Simulation summary

| Compound | Space group | Method | Result |
|---|---|---|---|
| BaCuSi2 (barium copper silicide) | Pmmn | r2SCAN meta-GGA | avg. Bader charge (Ba) 1.16 e; avg. Bader charge (Cu) -0.40 e; avg. Bader charge (Si) -0.38 e |
| Sc3Ir2Sn3 intermetallic | P-62m | r2SCAN meta-GGA | ε″ (interband, 0.5 eV) 48; ε″ (interband, 0.75 eV) 69; ε″ (interband, 1 eV) 54; ε″ (interband, 1.25 eV) 48; ε″ (interband, 1.5 eV) 26; ε″ (interband, 2 eV) 17 |
| Ca3Pd6Ga2 intermetallic | Im-3m | r2SCAN meta-GGA | ε″ (interband, 3 eV) 9.7; ε″ (interband, 5 eV) 3.7 |
| CsK2TeF | P4/mmm | r2SCAN+SOC | valence-band spin splitting 0.00 meV; valence-band linear Rashba/Dresselhaus spin-splitting coefficient 0.00 eV Å; SOC-induced conduction-band spin splitting 0.00 meV; conduction band spin splitting parameter αc 0.00 eV Å |
| C12H10HgSe2 | P21/c | r2SCAN+rVV10 | avg. Bader charge (Hg) 0.43 e; avg. Bader charge (C) -0.07 e; avg. Bader charge (H) 0.06 e; avg. Bader charge (Se) -0.09 e |
| Y3Mg3Ag2Ga intermetallic | P-62m | r2SCAN meta-GGA | ε″ (interband, 0.5 eV) 64; ε″ (interband, 0.75 eV) 39; ε″ (interband, 1 eV) 32; ε″ (interband, 1.25 eV) 28; ε″ (interband, 1.5 eV) 23; ε″ (interband, 2 eV) 19 |
| Zr6RuSb2 (zirconium ruthenium antimonide) | P-62m | r2SCAN meta-GGA | product of resistivity and electron mean free path along the least favourable axis 32.2 ×10⁻¹⁶ Ω m² |
| KHg2PdBr8 (potassium mercury palladium bromide) | P-1 | r2SCAN+rVV10 | maximum integrated spin magnetization within an atomic sphere 0.49 μB |